Computed values

According to DFT (LDA), an antiparallel bilayer of CdI2-type ZnCl2 on HfS2 sliding from AbC AcB to AbC BaC stacking (sites lettered from the bottom, anions in capitals, strained to a common lattice) (remark: not checked against measurements) has a maximum interlayer shear stress for sliding out of AbC AcB stacking of 336 MPa.
According to r2SCAN+rVV10, an antiparallel bilayer of CdI2-type ZnBr2 on GaSe sliding from AbbA BaC to AbbA CbA stacking (sites lettered from the bottom, anions in capitals, strained to a common lattice) (remark: not checked against measurements; rough, as the fitted sliding curve is poor; the shear stress is rough) has a peak interlayer shear stress (out of AbbA BaC stacking) of 238 MPa.
According to rev-vdW-DF2, an antiparallel bilayer of boron phosphide on WS2 sliding from AbA Ba to AbA Cb stacking (sites lettered from the bottom, anions in capitals, strained to a common lattice) (remark: not checked against measurements) has a peak interlayer shear stress (out of AbA Cb stacking) of 591 MPa.
At the DFT (LDA) level, an antiparallel bilayer of GaSe-type InS on SnSe2 sliding from AbC AccA to AbC BaaB stacking (sites lettered from the bottom, anions in capitals, strained to a common lattice) (remark: not checked against measurements) shows a theoretical interfacial shear strength for sliding out of AbC AccA stacking of 341 MPa.
At the rev-vdW-DF2 level, a parallel-aligned WS2 bilayer undergoing in-plane interlayer translation from AbA BcB to AbA CaC registry (at -2% biaxial strain, sites lettered from the bottom, anions in capitals) (remark: not checked against measurements) shows a max. interlayer shear stress of 477 MPa.